SrRh2Al10 [Cmcm] by r²SCAN (remark: metallic, and in good metals electrons carry most of the heat) -> B/G 1.42, longitudinal speed of sound 7.00 km s⁻¹, speed of sound (transverse waves) 4.22 km s⁻¹, average sound velocity 4.66 km s⁻¹, Debye temperature TD 545 K, κ_min 1.3 W/m-K
AgCrO2F2 [P21/m] by r²SCAN+U -> B/G 3.33, longitudinal speed of sound 4.54 km s⁻¹, speed of sound (transverse waves) 2.10 km s⁻¹, average sound velocity 2.37 km s⁻¹, Debye temperature TD 304 K, κ_min 0.91 W/m-K
SrCdGeS4 [Ama2, No. 40] by r²SCAN+rVV10 -> B/G 1.86, longitudinal speed of sound 4.27 km s⁻¹, speed of sound (transverse waves) 2.39 km s⁻¹, average sound velocity 2.66 km s⁻¹, Debye temperature TD 274 K, κ_min 0.60 W/m-K
AsTeSe [C2/m] by r²SCAN+rVV10 -> B/G 1.97, longitudinal speed of sound 2.83 km s⁻¹, speed of sound (transverse waves) 1.56 km s⁻¹, average sound velocity 1.73 km s⁻¹, Debye temperature TD 169 K, κ_min 0.36 W/m-K
BiInSn2Te4 [I-4m2, No. 119] by r²SCAN+rVV10 (remark: metallic, and in good metals electrons carry most of the heat) -> B/G 1.91, longitudinal speed of sound 3.33 km s⁻¹, speed of sound (transverse waves) 1.85 km s⁻¹, average sound velocity 2.06 km s⁻¹, Debye temperature TD 194 K, κ_min 0.39 W/m-K
BaS2 [C2/c, No. 15] by r²SCAN+rVV10 -> B/G 2.86, longitudinal speed of sound 3.93 km s⁻¹, speed of sound (transverse waves) 1.92 km s⁻¹, average sound velocity 2.15 km s⁻¹, Debye temperature TD 208 K, κ_min 0.46 W/m-K
Ti2AgIn3 [P4/mmm, No. 123] by r²SCAN (remark: metallic, and in good metals electrons carry most of the heat) -> B/G 1.96, longitudinal speed of sound 4.36 km s⁻¹, speed of sound (transverse waves) 2.40 km s⁻¹, average sound velocity 2.68 km s⁻¹, Debye temperature TD 297 K, κ_min 0.71 W/m-K
SmN [Fm-3m, No. 225] by r²SCAN -> B/G 1.39, longitudinal speed of sound 6.05 km s⁻¹, speed of sound (transverse waves) 3.67 km s⁻¹, average sound velocity 4.05 km s⁻¹, Debye temperature TD 477 K, κ_min 1.2 W/m-K
Er2Ni21B6 [Fm-3m] by r²SCAN (remark: metallic, and in good metals electrons carry most of the heat) -> B/G 2.58, longitudinal speed of sound 6.03 km s⁻¹, speed of sound (transverse waves) 3.05 km s⁻¹, average sound velocity 3.42 km s⁻¹, Debye temperature TD 470 K, κ_min 1.4 W/m-K
Co7Ir3 [Amm2, No. 38] by r²SCAN (remark: metallic, and in good metals electrons carry most of the heat) -> B/G 1.93, longitudinal speed of sound 5.17 km s⁻¹, speed of sound (transverse waves) 2.86 km s⁻¹, average sound velocity 3.19 km s⁻¹, Debye temperature TD 413 K, κ_min 1.1 W/m-K
Hg2CdTe2S [Cmc2_1, No. 36] by r²SCAN+rVV10 -> B/G 3.54, longitudinal speed of sound 3.06 km s⁻¹, speed of sound (transverse waves) 1.38 km s⁻¹, average sound velocity 1.56 km s⁻¹, Debye temperature TD 148 K, κ_min 0.33 W/m-K
MnNi3Cu4 [C2/m, No. 12] by r²SCAN (remark: metallic, and in good metals electrons carry most of the heat) -> B/G 2.65, longitudinal speed of sound 5.41 km s⁻¹, speed of sound (transverse waves) 2.71 km s⁻¹, average sound velocity 3.04 km s⁻¹, Debye temperature TD 404 K, κ_min 1.2 W/m-K
Sc2IrO6 [P4_2/mnm, No. 136] by r²SCAN -> B/G 2.52, longitudinal speed of sound 7.06 km s⁻¹, speed of sound (transverse waves) 3.60 km s⁻¹, average sound velocity 4.03 km s⁻¹, Debye temperature TD 529 K, κ_min 1.5 W/m-K
Ca4Mn3SbO12 [P-1, No. 2] by r²SCAN+U (remark: metallic, and in good metals electrons carry most of the heat) -> B/G 1.98, longitudinal speed of sound 7.81 km s⁻¹, speed of sound (transverse waves) 4.29 km s⁻¹, average sound velocity 4.78 km s⁻¹, Debye temperature TD 640 K, κ_min 1.8 W/m-K
Ba2Fe2O5 [P4/mmm] by r²SCAN+U -> B/G 2.14, longitudinal speed of sound 5.83 km s⁻¹, speed of sound (transverse waves) 3.13 km s⁻¹, average sound velocity 3.50 km s⁻¹, Debye temperature TD 429 K, κ_min 1.1 W/m-K
BaNi3 [P63/mmc] by r²SCAN (remark: metallic, and in good metals electrons carry most of the heat) -> B/G 2.47, longitudinal speed of sound 4.28 km s⁻¹, speed of sound (transverse waves) 2.19 km s⁻¹, average sound velocity 2.46 km s⁻¹, Debye temperature TD 273 K, κ_min 0.67 W/m-K
Ca2Zn5Ga3 [Ibam] by r²SCAN (remark: metallic, and in good metals electrons carry most of the heat) -> B/G 2.00, longitudinal speed of sound 4.47 km s⁻¹, speed of sound (transverse waves) 2.45 km s⁻¹, average sound velocity 2.73 km s⁻¹, Debye temperature TD 307 K, κ_min 0.74 W/m-K
NaPt2Se3 [P6_3mc, No. 186] by r²SCAN -> B/G 2.20, longitudinal speed of sound 2.75 km s⁻¹, speed of sound (transverse waves) 1.46 km s⁻¹, average sound velocity 1.63 km s⁻¹, Debye temperature TD 171 K, κ_min 0.39 W/m-K
Cu2CdGeSe2S2 [Fmm2, No. 42] by r²SCAN -> B/G 2.60, longitudinal speed of sound 4.52 km s⁻¹, speed of sound (transverse waves) 2.28 km s⁻¹, average sound velocity 2.55 km s⁻¹, Debye temperature TD 274 K, κ_min 0.66 W/m-K
Pt2AuZn4 [Cmmm, No. 65] by r²SCAN (remark: metallic, and in good metals electrons carry most of the heat) -> B/G 3.51, longitudinal speed of sound 3.97 km s⁻¹, speed of sound (transverse waves) 1.81 km s⁻¹, average sound velocity 2.04 km s⁻¹, Debye temperature TD 241 K, κ_min 0.67 W/m-K
Ti8PdZn3 [P4/mmm, No. 123] by r²SCAN (remark: metallic, and in good metals electrons carry most of the heat) -> B/G 2.19, longitudinal speed of sound 5.91 km s⁻¹, speed of sound (transverse waves) 3.15 km s⁻¹, average sound velocity 3.52 km s⁻¹, Debye temperature TD 415 K, κ_min 1.1 W/m-K
Sb10Se3 [R-3m, No. 166] by r²SCAN+rVV10 (remark: metallic, and in good metals electrons carry most of the heat) -> B/G 1.55, longitudinal speed of sound 3.38 km s⁻¹, speed of sound (transverse waves) 1.99 km s⁻¹, average sound velocity 2.20 km s⁻¹, Debye temperature TD 213 K, κ_min 0.43 W/m-K
Mn7ZnN2 [P4/mmm, No. 123] by r²SCAN (remark: metallic, and in good metals electrons carry most of the heat) -> B/G 1.43, longitudinal speed of sound 6.31 km s⁻¹, speed of sound (transverse waves) 3.80 km s⁻¹, average sound velocity 4.20 km s⁻¹, Debye temperature TD 544 K, κ_min 1.5 W/m-K
SrS2 [I4/mcm] by r²SCAN -> B/G 1.68, longitudinal speed of sound 5.20 km s⁻¹, speed of sound (transverse waves) 2.99 km s⁻¹, average sound velocity 3.32 km s⁻¹, Debye temperature TD 343 K, κ_min 0.75 W/m-K
ScPtAg [Cmcm, No. 63] by r²SCAN (remark: metallic, and in good metals electrons carry most of the heat) -> B/G 3.30, longitudinal speed of sound 3.95 km s⁻¹, speed of sound (transverse waves) 1.84 km s⁻¹, average sound velocity 2.07 km s⁻¹, Debye temperature TD 237 K, κ_min 0.63 W/m-K
NiPt3 [Pmmm, No. 47] by r²SCAN (remark: metallic, and in good metals electrons carry most of the heat) -> B/G 3.41, longitudinal speed of sound 4.32 km s⁻¹, speed of sound (transverse waves) 1.98 km s⁻¹, average sound velocity 2.23 km s⁻¹, Debye temperature TD 274 K, κ_min 0.78 W/m-K
Ti2MnCu [P4/mmm, No. 123] by r²SCAN (remark: metallic, and in good metals electrons carry most of the heat) -> B/G 2.86, longitudinal speed of sound 6.10 km s⁻¹, speed of sound (transverse waves) 2.98 km s⁻¹, average sound velocity 3.35 km s⁻¹, Debye temperature TD 417 K, κ_min 1.2 W/m-K
LaScMg2 [Fm-3m, No. 225] by r²SCAN (remark: metallic, and in good metals electrons carry most of the heat) -> B/G 1.63, longitudinal speed of sound 4.60 km s⁻¹, speed of sound (transverse waves) 2.67 km s⁻¹, average sound velocity 2.97 km s⁻¹, Debye temperature TD 293 K, κ_min 0.61 W/m-K
Ba6Au3O [Cmc2_1, No. 36] by r²SCAN (remark: metallic, and in good metals electrons carry most of the heat) -> B/G 2.68, longitudinal speed of sound 2.38 km s⁻¹, speed of sound (transverse waves) 1.19 km s⁻¹, average sound velocity 1.33 km s⁻¹, Debye temperature TD 116 K, κ_min 0.23 W/m-K
Nb4SiTe4 [Pbam] by r²SCAN+rVV10 (remark: metallic, and in good metals electrons carry most of the heat) -> B/G 1.54, longitudinal speed of sound 2.97 km s⁻¹, speed of sound (transverse waves) 1.75 km s⁻¹, average sound velocity 1.94 km s⁻¹, Debye temperature TD 194 K, κ_min 0.41 W/m-K
Ga4SnSb2Te [I-42m, No. 121] by r²SCAN+rVV10 -> B/G 1.67, longitudinal speed of sound 4.08 km s⁻¹, speed of sound (transverse waves) 2.35 km s⁻¹, average sound velocity 2.61 km s⁻¹, Debye temperature TD 253 K, κ_min 0.52 W/m-K
Fe4Rh [I4/m, No. 87] by r²SCAN (remark: metallic, and in good metals electrons carry most of the heat) -> B/G 2.49, longitudinal speed of sound 5.81 km s⁻¹, speed of sound (transverse waves) 2.97 km s⁻¹, average sound velocity 3.33 km s⁻¹, Debye temperature TD 428 K, κ_min 1.2 W/m-K